According to r2SCAN meta-GGA, a (010) film of manganese silver aluminum sulfide (Mn2Ag2AlS6) (slab thickness of about 10 Å, indexed in the ordered cell, S atoms nearest the surface replaced with Te) has a WF of 5.1 eV.
According to r2SCAN meta-GGA, the (110) surface of Nb4W3Mo4 in C2/m (4.4 Å film) has a surface energy of 3.0 J m-2.